Calculated properties

* Be3 Cu1 Mn1 Zr1 [R3m, No. 160]: r2SCAN meta-GGA maximum local magnetic moment 3.05 Bohr magnetons, spontaneous magnetization 0.33 T, Fermi-level spin polarization magnitude 100 %, E(lowest non-FM order) − E(FM) 145.9 meV per magnetic atom
* F6 Mn1 Tl2 [F-43m, No. 216]: PBE+U maximum local magnetic moment 4.21 Bohr magnetons, spontaneous magnetization 0.00 T, E(lowest non-FM order) − E(FM) -23 meV per magnetic atom
* Cu1 Fe1 I3 [C222_1, No. 20]: r2SCAN+rVV10 maximum local magnetic moment 3.39 Bohr magnetons, spontaneous magnetization 0.00 T, E(lowest non-FM order) − E(FM) -26 meV per magnetic atom
* Cl3 Fe1 O1 Zn1 [P-4m2, No. 115]: r2SCAN+U+rVV10 maximum local magnetic moment 3.85 Bohr magnetons, spontaneous magnetization 0.00 T, E(lowest non-FM order) − E(FM) -152 meV per magnetic atom
* As2 Np1 [P4/nmm, No. 129]: r2SCAN meta-GGA maximum local magnetic moment 3.11 Bohr magnetons, spontaneous magnetization 0.00 T, Fermi-level spin polarization magnitude 0.0 %, E(lowest non-FM order) − E(FM) -14 meV per magnetic atom [expt.: ordered moment 1.45 μB (single crystal, for Np, ferromagnetic phase below 18 K, moments along c, neutron diffraction)]
* CePtSi [P-6m2]: r2SCAN meta-GGA maximum local magnetic moment 0.82 Bohr magnetons, spontaneous magnetization 0.00 T, Fermi-level spin polarization magnitude 0.0 %, E(lowest non-FM order) − E(FM) -6.6 meV per magnetic atom
* Al1 Ge2 Ru3 Ti3 [P-62m, No. 189]: r2SCAN meta-GGA maximum local magnetic moment 0.22 Bohr magnetons, spontaneous magnetization 0.00 T, Fermi-level spin polarization magnitude 0.0 %, E(lowest non-FM order) − E(FM) -1 meV per magnetic atom
* Cs2 F6 Mg1 Mn1 [P4/mmm, No. 123]: r2SCAN+U maximum local magnetic moment 4.29 Bohr magnetons, spontaneous magnetization 0.00 T, E(lowest non-FM order) − E(FM) -7.5 meV per magnetic atom
* GdCr2Si2C [P4/mmm]: r2SCAN meta-GGA maximum local magnetic moment 6.99 Bohr magnetons, spontaneous magnetization 0.00 T, Fermi-level spin polarization magnitude 0.0 %, E(lowest non-FM order) − E(FM) -7 meV per magnetic atom
* As2 Fe1 Ni1 [Pmma, No. 51]: r2SCAN meta-GGA maximum local magnetic moment 2.38 Bohr magnetons, spontaneous magnetization 0.00 T, Fermi-level spin polarization magnitude 0.0 %, E(lowest non-FM order) − E(FM) -24 meV per magnetic atom
* LaCu3Mn4O11 [Cm]: r2SCAN meta-GGA maximum local magnetic moment 3.03 Bohr magnetons, spontaneous magnetization 0.71 T, Fermi-level spin polarization magnitude 100 %, E(lowest non-FM order) − E(FM) 29 meV per magnetic atom
* B1 Mn2 Ta1 [Fm-3m, No. 225]: r2SCAN meta-GGA maximum local magnetic moment 1.21 Bohr magnetons, spontaneous magnetization 0.52 T, Fermi-level spin polarization magnitude 100 %, E(lowest non-FM order) − E(FM) 18.4 meV per magnetic atom
* CuBr2Cl4 [C2/m]: DFT (PBE) maximum local magnetic moment 0.45 Bohr magnetons, spontaneous magnetization 0.00 T, E(lowest non-FM order) − E(FM) -8 meV per magnetic atom
* Eu1 Na1 O6 Ti2 [R3, No. 146]: r2SCAN meta-GGA maximum local magnetic moment 5.93 Bohr magnetons, spontaneous magnetization 0.58 T, E(lowest non-FM order) − E(FM) 2 meV per magnetic atom
* Mn4 Ni8 Y1 [P6/mmm, No. 191]: r2SCAN meta-GGA maximum local magnetic moment 3.83 Bohr magnetons, spontaneous magnetization 0.00 T, Fermi-level spin polarization magnitude 0.0 %, E(lowest non-FM order) − E(FM) -83 meV per magnetic atom
* Fe1 Ir1 [P4/nmm, No. 129]: r2SCAN meta-GGA maximum local magnetic moment 3.00 Bohr magnetons, spontaneous magnetization 0.00 T, Fermi-level spin polarization magnitude 0.0 %, E(lowest non-FM order) − E(FM) -26 meV per magnetic atom
* VOF2·H2O [Pc, No. 7]: r2SCAN+rVV10 maximum local magnetic moment 0.71 Bohr magnetons, spontaneous magnetization 0.00 T, E(lowest non-FM order) − E(FM) -5 meV per magnetic atom
* Hf1 S4 V2 [C2/m, No. 12]: r2SCAN meta-GGA maximum local magnetic moment 2.11 Bohr magnetons, spontaneous magnetization 0.00 T
* F4 Fe1 Li1 [I-4, No. 82]: r2SCAN+U maximum local magnetic moment 3.88 Bohr magnetons, spontaneous magnetization 0.00 T, E(lowest non-FM order) − E(FM) 0.0 meV per magnetic atom
* Fe1 O5 Sr4 [Pmmm, No. 47]: r2SCAN+U maximum local magnetic moment 3.30 Bohr magnetons, spontaneous magnetization 0.00 T, E(lowest non-FM order) − E(FM) -116 meV per magnetic atom
* Sc5NiBi3 [P63/mcm]: r2SCAN meta-GGA maximum local magnetic moment 0.46 Bohr magnetons, spontaneous magnetization 0.11 T, Fermi-level spin polarization magnitude 32 %, E(lowest non-FM order) − E(FM) 4 meV per magnetic atom
* La1 Rh1 Si1 [P4/nmm, No. 129]: r2SCAN+rVV10 maximum local magnetic moment 0.06 Bohr magnetons, spontaneous magnetization 0.03 T, Fermi-level spin polarization magnitude 70 %, E(lowest non-FM order) − E(FM) 4.5 meV per magnetic atom
* Rh1 V1 [Cmmm, No. 65]: r2SCAN meta-GGA maximum local magnetic moment 0.52 Bohr magnetons, spontaneous magnetization 0.00 T, Fermi-level spin polarization magnitude 0.0 %, E(lowest non-FM order) − E(FM) -4 meV per magnetic atom
* Cu1 Fe2 Li3 O6 [C2/m, No. 12]: r2SCAN+U maximum local magnetic moment 3.99 Bohr magnetons, spontaneous magnetization 0.00 T, E(lowest non-FM order) − E(FM) -7 meV per magnetic atom